[LAK] CsCl-type KF, (110) slab, thickness t = 13.5 Å: valence band maximum below the vacuum level = 5.86 eV [experiment: KF (Fm-3m): ionisation energy 10.44 eV (photoelectric threshold)]
[DFT-PBEsol] MgSO4 [I-4], (100) slab, thickness t = 5.2 Å: valence band maximum below the vacuum level = 8.20 eV
[DFT-HSE06] Sn4CdSe5 [I4/m], (100) slab, thickness t = 14.0 Å: valence band maximum below the vacuum level = 4.44 eV
[DFT (LDA)] SnBr2 [P63/m], (10-10) surface, 14.3 Å film: valence band maximum below the vacuum level = 6.54 eV
[DFT-HSE06] Zn2Cd3S3Te2 [I-4m2], (100) slab, thickness t = 4.2 Å: valence band maximum below the vacuum level = 5.63 eV
[DFT (LDA)] HgPb2S3 [C2/m], (100) slab, thickness t = 12.0 Å: valence band maximum below the vacuum level = 4.84 eV
[DFT-HSE06] SrSbO2Cl [P21/m], (110) surface, 10.5 Å film: valence band maximum below the vacuum level = 6.67 eV
[DFT-r2SCAN] Rb2MoO2S2 [C2/c], (001) surface, 12.7 Å film: valence band maximum below the vacuum level = 5.93 eV
[DFT-PBEsol] Ga2In3P4Sb [R3m], (11-20) slab, thickness t = 4.1 Å: valence band maximum below the vacuum level = 5.37 eV
[vdW-DF2] BaSiTe3 [P-1], (001) slab, thickness t = 7.9 Å: valence band maximum below the vacuum level = 5.36 eV
[DFT-r2SCAN] Mo2WS5Te, sheet (remark: doubtful): valence band maximum below the vacuum level = 5.34 eV
[DFT-HSE06] SnAg2Se3, (010) film, ~13 Å slab cut parallel to the {110} planes of the cubic parent structure: valence band maximum below the vacuum level = 5.37 eV
[SCAN+rVV10] RbBeF3 [P212121], (001) surface, 12.5 Å film: valence band maximum below the vacuum level = 7.69 eV
[rVV10] Sb3AsS6 [Pmc21], sheet, 1L (remark: doubtful): valence band maximum below the vacuum level = 5.76 eV
[MS0] CsAsH [C2/m], (010) slab, thickness t = 14.1 Å: valence band maximum below the vacuum level = 2.57 eV
[rSCAN] Ca2CdO3 [P-3m1], (10-10) surface, 5.9 Å film: valence band maximum below the vacuum level = 4.99 eV
[DFT-r2SCAN] AlV4Se8 [F-43m], (001) slab, thickness t = 15.1 Å: valence band maximum below the vacuum level = 5.45 eV
[DFT-r2SCAN] MnMg2Cl6, Mn_{Mg}^{0} center in a sheet, supercell of 27 atoms: valence band maximum below the vacuum level = 6.95 eV
[DFT-r2SCAN] HCoOCl [P63mc], (11-20) slab, thickness t = 8.2 Å: valence band maximum below the vacuum level = 5.93 eV
[r2SCAN+D3(BJ)] PtS2 [R-3m], sheet, thickness of 2 layers: valence band maximum below the vacuum level = 6.19 eV
[N12-SX] CoSb2O3Br2, S_{O} center (site 2 of 2) in a sheet, 1 of 12 replaced (remark: not the ground state; doubtful): valence band maximum below the vacuum level = 6.81 eV
[DFT-r2SCAN] GeS2 [Fdd2], (010) slab, thickness t = 15.0 Å: valence band maximum below the vacuum level = 6.48 eV
[SG4] KICl2 [C2/c], (001) slab, thickness t = 17.3 Å: valence band maximum below the vacuum level = 6.19 eV
[rVV10] RhSbS3 [P21/m], sheet, 1L: valence band maximum below the vacuum level = 5.36 eV